{"compound": "monoclinic zinc tungsten oxide", "system": "selenium-for-oxygen substitution (Se_O) (2-fold site), 1 out of 16", "method": "r2SCAN", "lattice parameter a [angstrom]": 4.825, "b lattice parameter [angstrom]": 7.236, "c lattice constant [angstrom]": 4.797, "mean nearest-neighbor distance dNN of the dopant site [angstrom]": 2.357, "relative change in volume per atom [%]": 26.90}